First-principles data

With r²SCAN+D3(BJ)-ATM, we obtain for BaVBiO6 (P312) an atomic volume of 15.5 Å^3/atom.
With SevenNet-l3i5 (machine-learned potential), we obtain for Ti4CuAgAl6 (C2/m, #12) a bulk modulus B of 107 GPa.
With r²SCAN, we obtain for Bi2GaO4F (C2/m) a hole effective mass mh* harmonically averaged over directions of 1.064 mₑ.
With PBEsol+SOC, we obtain for MnFe2Co3Si6 (C2/m, #12) an electronic DOS in a window of about ±0.4 eV centered on the Fermi energy of 0.565 states/eV per atom, a largest local spin magnetic moment μ_spin of 0.384 μ_B and a largest single-atom μ_orb (magnitude) of 0.006 μ_B.
With GGA-PBEsol, we obtain for GaAl2B2N5 (Cm, #8) a lowest optical-branch frequency at the BZ center (negative for an imaginary mode) of 173.8 cm⁻¹, a one-third of the trace of the high-frequency dielectric tensor of 5.139 and a direction-averaged n(0) of 2.267.
Calculations on TaFeRh2 (P4/mmm, #123) (keeping the TaRuRh2 lattice) with HSE06 yield a net magnetic moment μ of 0.67 μB/atom.
Calculations on Cu2Co2PtNi (P4/mmm, #123) (biaxially strained by +1% in the (001) plane) with GGA-PBEsol yield an atomic volume of 11.7 Å^3/atom.
Calculations on Zr2ZnAl (Cmmm) with PET-OMAD-S (machine-learned potential) yield a bulk modulus B of 102 GPa.